- AlO8W3 [No. 2]: r2SCAN+U avg. Bader vol. (Al) 3.2 Å³, avg. Bader vol. (W) 10.4 Å³, avg. Bader vol. (O) 11.7 Å³
- C10H8CdN2O2S2 [No. 14]: r2SCAN+rVV10 avg. Bader vol. (N) 9.2 Å³, avg. Bader vol. (H) 5.6 Å³, avg. Bader vol. (Cd) 16.9 Å³, avg. Bader vol. (C) 10.1 Å³, avg. Bader vol. (O) 14.0 Å³, avg. Bader vol. (S) 27.3 Å³
- Mo4Nb5V2 [No. 12]: r²SCAN avg. Bader vol. (Nb) 16.5 Å³, avg. Bader vol. (V) 12.3 Å³, avg. Bader vol. (Mo) 17.8 Å³
- NdS6Tm3 [No. 11]: r²SCAN avg. Bader vol. (Nd) 18.6 Å³, avg. Bader vol. (Tm) 14.4 Å³, avg. Bader vol. (S) 27.8 Å³
- Mn3Pt7 [C2/m]: r²SCAN avg. Bader vol. (Mn) 9.8 Å³, avg. Bader vol. (Pt) 17.1 Å³
- Bi4Ca12N3P [No. 229]: r2SCAN+rVV10 avg. Bader vol. (Ca) 14.8 Å³, avg. Bader vol. (Bi) 56.4 Å³, avg. Bader vol. (P) 32.9 Å³, avg. Bader vol. (N) 20.8 Å³
- Ni2RhIr [Pmm2]: r²SCAN avg. Bader vol. (Ni) 10.4 Å³, avg. Bader vol. (Rh) 13.6 Å³, avg. Bader vol. (Ir) 15.3 Å³
- Cs4Ge2S7 [No. 15]: r2SCAN+rVV10 avg. Bader vol. (Cs) 38.7 Å³, avg. Bader vol. (Ge) 13.4 Å³, avg. Bader vol. (S) 34.1 Å³